Task: estimate the DFT-PBEsol result for the band of the symmetric N-H stretch of weakly hydrogen-bonded NH2 bonded to Si (one mode per cell) at the reacting site before the step N-H* + B2H6 → N-B2H5* + H2 on β-Si3N4(0001) with 6.0 NH2/nm² and 6.0 NH/nm² (cell area 1.5 nm²).
Answer: bond length averaged over the stretching bonds 1.023 Å

Q: What does rev-vdW-DF2 give for the band of the Hf-O stretch of OH bonded to Hf (mixed with the torsion of OH bonded to Hf; one mode per cell) at the reacting site before the step O-H* + AlEt3 → O-AlEt2* + C2H6 on OH-covered monoclinic HfO2(-111) (2.3 terminal OH nm⁻², 2.3 bridging OH nm⁻²) (cell area 1.3 nm²)?
A: The bond length averaged over the stretching bonds is 2.050 Å.

Task: estimate the rev-vdW-DF2 result for the band of the symmetric Zn-O stretch of O bonded to Al and two Zn (one mode per cell) at the reacting site after the step AlMe2* → AlMe* + Me* (earlier: AlMe3 monomer dissociates at its bond to Me) on a-InGaZnO4, bare surface (cell area 1.2 nm²) (remark: one small patch, and a learned potential made the glass; the product may have lower forms).
Answer: bond length averaged over the stretching bonds 1.944 Å

Q: What does r²SCAN+rVV10 give for the band of the O-H stretch of weakly hydrogen-bonded OH bonded to Si (2 modes per cell) at the reacting site before the step Zn-O-H* + HfCl4 → Zn-O-HfCl3* + HCl (earlier: ZnMe2 binds at O-H and loses Me as CH4, then H2O replaces the grafted group's Me with OH, releasing CH4) on hydroxylated (101) face of α-cristobalite SiO2 with 4.9 OH nm⁻² present as single silanols (cell area 1.6 nm²)?
A: The bond length averaged over the stretching bonds is 0.969 Å, the Cartesian interatomic force constant along the bond is 47.0 eV/Å² and the hydrogen-to-oxygen distance in the hydrogen bond is 2.32 Å.

Q: What does r²SCAN+rVV10 give for the band of the Si-O stretch of O bonded to Si and two Zr (mixed with the skeletal bend at Si bonded to three C and O; one mode per cell) at the reacting site after the step SiMe3(NMe2) → SiMe3* + NMe2* on bare m-ZrO2(-111) (cell area 1.3 nm²) (remark: the product may have lower forms)?
A: The bond length averaged over the stretching bonds is 1.656 Å, the Cartesian interatomic force constant along the bond is 21.3 eV/Å² and the fraction of the band's vibrational character from the assigned motion is 60 %.

Q: What does r²SCAN+rVV10 give for the band of the antisymmetric La-O stretch of O bonded to three La and Mo (mixed with the bend of OH bonded to three La; skeletal bend at Mo bonded to Cl and four O; one mode per cell) at the reacting site after the step O-H* + MoO2Cl2 → O-MoO2Cl* + HCl on hydroxylated hexagonal La2O3(0001), with 10.0 OH per nm² (1.2 nm² cell) (remark: one of several forms of this termination; the product may have lower forms)?
A: The bond length averaged over the stretching bonds is 2.580 Å and the Cartesian interatomic force constant along the bond is 1.2 eV/Å².

Task: estimate the DFT-PBEsol result for the band of the Ir-Si stretch of Si bonded to three C and Ir (mixed with the skeletal bend at Si bonded to three C and Ir; one mode per cell) at the reacting site before the step SiMe3* → SiMe2* + Me* (earlier: SiMe3(NMe2) dissociates at its bond to NMe2) on clean Ir(111) surface (cell area 1.0 nm²).
Answer: bond length averaged over the stretching bonds 2.425 Å

Task: estimate the DFT-PBEsol result for the band of the antisymmetric C-H stretch of CH3 bonded to Pt (6 modes per cell) at the reacting site after the step Pt(MeCp)Me3 → C9H15Pt* + H* (Pt(MeCp)Me3 dissociates at a C-H bond of the ring's methyl) on Ru(0001) with a (2×2) O adlayer at quarter-monolayer coverage in hcp hollows (cell area 1.0 nm²) (remark: the product may have lower forms).
Answer: bond length averaged over the stretching bonds 1.102 Å